DFT results

Calculations on Ru$_2$PtGa$_4$ [I4/mmm, No. 139] with AM05 yield an electronic DOS in a window of about ±0.2 eV centered on the Fermi energy of 0.444 states/eV per atom.
Calculations on VNi [P2$_1$/m, No. 11] with revTPSS yield an electronic DOS in a window of about ±0.2 eV centered on the Fermi energy of 1.220 states/eV per atom and a mean carrier speed at the Fermi energy of 2.516 10⁵ m/s.
Calculations on Zr$_2$Ag$_3$ [P4/nmm, No. 129] with GGA-PBEsol yield an electronic DOS in a window of about ±0.2 eV centered on the Fermi energy of 0.630 states/eV per atom.
With GGA-PBEsol, we obtain for Hf$_2$RuN$_3$ [I4/mmm, No. 139] an electronic DOS in a window of about ±0.2 eV centered on the Fermi energy of 0.355 states/eV per atom, a Voigt–Reuss–Hill shear modulus of 92.33 GPa, a Hill-averaged Young's modulus of 249.0 GPa, a second-order elastic constant C$_{11}$ of 479.4 GPa, a second-order elastic constant C$_{12}$ of 241.1 GPa and a second-order elastic constant C$_{13}$ of 133.5 GPa.
With optB88-vdW, we obtain for HfTaB$_4$ [Pmmm, No. 47] an electronic DOS in a window of about ±0.2 eV centered on the Fermi energy of 0.237 states/eV per atom.
Calculations on Mg$_4$PdCu [I422, No. 97] with r2SCAN+D3(BJ)-ATM+SOC (remark: doubtful) yield an electronic DOS in a window of about ±0.2 eV centered on the Fermi energy of 0.426 states/eV per atom.
With HSE, we obtain for CaInN [P4/nmm, No. 129] an electronic DOS in a window of about ±0.2 eV centered on the Fermi energy of 0.099 states/eV per atom.
With MS-B86bl, we obtain for MgLaPd2 [R-3m] an electronic DOS in a window of about ±0.2 eV centered on the Fermi energy of 0.457 states/eV per atom and a mean carrier speed at the Fermi energy of 5.233 10⁵ m/s.
With HSE, we obtain for CoNi2Zn3 [P4/mmm] an electronic DOS in a window of about ±0.2 eV centered on the Fermi energy of 0.281 states/eV per atom, a Voigt–Reuss–Hill shear modulus of 72.15 GPa, a Hill-averaged Young's modulus of 188.0 GPa, a second-order elastic constant C$_{11}$ of 200.3 GPa, a second-order elastic constant C$_{12}$ of 147.2 GPa and a second-order elastic constant C$_{13}$ of 127.5 GPa.
Calculations on iron diarsenide [I4/mcm, No. 140] with HSE yield an electronic DOS in a window of about ±0.2 eV centered on the Fermi energy of 0.430 states/eV per atom.
With GGA-PBEsol, we obtain for BaMg [P4/mmm, No. 123] an electronic DOS in a window of about ±0.2 eV centered on the Fermi energy of 0.859 states/eV per atom, a mean carrier speed at the Fermi energy of 4.981 10⁵ m/s, an orientationally averaged unscreened plasma frequency of 3.900 eV, a bare in-plane plasma frequency ω$_p$,ab of 3.904 eV, a c-axis Drude plasma frequency of 3.893 eV and a bulk resistivity × MFP, directional mean of 17.75 10⁻¹⁶ Ω m².
With LAK, we obtain for Ta$_2$Mo$_2$CN$_3$ [Pm, No. 6] an electronic DOS in a window of about ±0.2 eV centered on the Fermi energy of 0.252 states/eV per atom.
Calculations on MoVC2 [P63/mmc] with rev-vdW-DF2 yield an electronic DOS in a window of about ±0.2 eV centered on the Fermi energy of 0.748 states/eV per atom.
With GGA-PBEsol, we obtain for ScHf$_3$O$_2$S$_2$ [P3m1, No. 156] an electronic DOS in a window of about ±0.2 eV centered on the Fermi energy of 0.593 states/eV per atom, a Voigt–Reuss–Hill shear modulus of 84.09 GPa, a Hill-averaged Young's modulus of 217.7 GPa, a second-order elastic constant C$_{11}$ of 274.4 GPa, a second-order elastic constant C$_{12}$ of 104.0 GPa and a second-order elastic constant C$_{13}$ of 142.9 GPa.
Calculations on VTaC$_2$ [R-3m, No. 166] with r2SCAN-L yield an electronic DOS in a window of about ±0.2 eV centered on the Fermi energy of 0.429 states/eV per atom and a mean carrier speed at the Fermi energy of 4.654 10⁵ m/s.
With HSE, we obtain for BaMgSi$_3$ [I-4m2, No. 119] an electronic DOS in a window of about ±0.2 eV centered on the Fermi energy of 0.268 states/eV per atom, a Voigt–Reuss–Hill shear modulus of 14.58 GPa, a Hill-averaged Young's modulus of 39.97 GPa, a second-order elastic constant C$_{11}$ of 70.35 GPa, a second-order elastic constant C$_{12}$ of 38.50 GPa and a second-order elastic constant C$_{13}$ of 46.99 GPa.
With GGA-PBEsol, we obtain for ScCo$_2$In [Fm-3m, No. 225] an electronic DOS in a window of about ±0.2 eV centered on the Fermi energy of 0.417 states/eV per atom, a mean carrier speed at the Fermi energy of 2.866 10⁵ m/s, a Voigt–Reuss–Hill shear modulus of 82.59 GPa, a Hill-averaged Young's modulus of 209.4 GPa, a second-order elastic constant C$_{11}$ of 239.7 GPa and a second-order elastic constant C$_{12}$ of 105.9 GPa.
With r²SCAN, we obtain for HfRuCoZn [F-43m, No. 216] (using the HfRuCoAl cell parameters) an electronic DOS in a window of about ±0.2 eV centered on the Fermi energy of 0.890 states/eV per atom, a mean carrier speed at the Fermi energy of 3.092 10⁵ m/s, a spin polarization near E$_F$ of -31.08 %, a maximum spin magnetic moment on a single atom of 0.436 Bohr magnetons, an orientationally averaged unscreened plasma frequency of 4.427 eV and a bulk resistivity × MFP, directional mean of 9.641 10⁻¹⁶ Ω m².
Calculations on Y$_4$O [Pm-3m, No. 221] with DFT-LDA (remark: doubtful) yield an electronic DOS in a window of about ±0.2 eV centered on the Fermi energy of 1.004 states/eV per atom.
Calculations on Ti$_3$C [Immm, No. 71] with MS1 yield an electronic DOS in a window of about ±0.2 eV centered on the Fermi energy of 0.894 states/eV per atom and a mean carrier speed at the Fermi energy of 2.479 10⁵ m/s.
With LDA+SOC, we obtain for ZrAuCuIn [F-43m, No. 216] (using the ZrIrCuIn cell parameters) an electronic DOS in a window of about ±0.2 eV centered on the Fermi energy of 0.339 states/eV per atom and a mean carrier speed at the Fermi energy of 6.539 10⁵ m/s.
Calculations on Ti2TaMo3 [Cmmm] (-1% uniaxial strain along [100]) with DFT-LDA yield an electronic DOS in a window of about ±0.2 eV centered on the Fermi energy of 1.409 states/eV per atom, an E$_{strained}$ − E$_{unstrained}$ of 0.360 meV/atom and a longitudinal stress in uniaxial tension (+) or compression (−) of -0.665 GPa.
With TM, we obtain for AgBTe$_2$ [C2/m, No. 12] an electronic DOS in a window of about ±0.2 eV centered on the Fermi energy of 0.296 states/eV per atom.
With vdW-DF-cx, we obtain for MoIrPt [I4mm] an electronic DOS in a window of about ±0.2 eV centered on the Fermi energy of 0.756 states/eV per atom and a mean carrier speed at the Fermi energy of 5.019 10⁵ m/s.